Simulation summary

When LiAg<sub>7</sub>Cr<sub>8</sub>Zr<sub>8</sub>S<sub>32</sub> (space group Fmm2, no. 42) is calculated with HSE06 hybrid DFT, the calculated band gap is 1.5 eV.
We ran G0W0 with spin-orbit coupling on LaRhS<sub>3</sub> (space group Pnma, no. 62) and found that its calculated band gap is 1.4 eV.
When Sr<sub>2</sub>Ti<sub>2</sub>O<sub>5</sub>Cl<sub>2</sub> (space group I4/mmm, no. 139) is calculated with r2SCAN+rVV10, the calculated band gap is 2.3 eV.
When Cu<sub>16</sub>Cd<sub>8</sub>Sn<sub>7</sub>RuTe<sub>16</sub>S<sub>16</sub> (space group Fmm2, no. 42) is calculated with r2SCAN+rVV10, the calculated band gap is 0.0 eV.